With a mean-field microkinetic model on r2SCAN+rVV10//rev-vdW-DF2 (worse than guessing on published processes), we obtain for thermal ALD of Ti5Si3 on Si/Ti-terminated Ti5Si3(0001) from Ti(N(CH3)2)4, then SiH2Cl2 (doses: 10 Pa for 2 s then 100 Pa for 10 s, with 5 s purges) (remark: this model missed its lab check; the model has no sink for the precursor's carbon, so any that stays limits growth; some by-products' volatility is assumed; etching; that may be false, as this functional puts deposition too far uphill) a net per-cycle Si growth at 300 °C of -0.13 atoms/nm² and a net per-cycle Ti growth at 300 °C of -0.21 atoms/nm².

Calculations on AB-type thermal TiSi2 ALD with Ti(C6H6)2 (A) and SiH2I2 (B) on Si-terminated C49-TiSi2(021) (lattice constants a < c < b) (doses: 10 Pa for 2 s then 100 Pa for 10 s, with 5 s purges) with a mean-field microkinetic model on RPBE//rev-vdW-DF2 (worse than guessing on published processes) (remark: this model missed its lab check; growth from the precursor alone may be false; the model has no sink for the precursor's carbon, so any that stays limits growth; some by-products' volatility is assumed; no growth of TiSi2; that may be false, as this functional puts deposition too far uphill) yield a net per-cycle Si growth at 100 °C of 0.00 atoms/nm², a net per-cycle Ti growth at 100 °C of 0.00 atoms/nm², a net per-cycle Si growth at 200 °C of 0.00 atoms/nm², a net per-cycle Ti growth at 200 °C of 0.00 atoms/nm², a net per-cycle Si growth at 300 °C of 0.00 atoms/nm² and a net per-cycle Ti growth at 300 °C of 0.00 atoms/nm².

With a mean-field microkinetic model on optB88-vdW//rev-vdW-DF2 (worse than guessing on published processes), we obtain for thermal atomic layer deposition of TiSi on Si-terminated TiSi(210) (cell setting b < c < a) using Ti(N(CH3)2)4 followed by SiH2I2 (doses: 10 Pa for 2 s then 100 Pa for 10 s, with 5 s purges) (remark: this model missed its lab check; growth from the precursor alone may be false; the model has no sink for the precursor's carbon, so any that stays limits growth; some by-products' volatility is assumed; saturation is unsure, as dense layers rebuild the surface; no growth of TiSi, with solid C favoured; that may be false, as this functional puts deposition too far uphill) a net per-cycle Si growth at 100 °C of 0.00 atoms/nm², a net per-cycle Ti growth at 100 °C of 0.00 atoms/nm², a net per-cycle Si growth at 200 °C of 0.23 atoms/nm² and a net per-cycle Ti growth at 200 °C of 0.11 atoms/nm².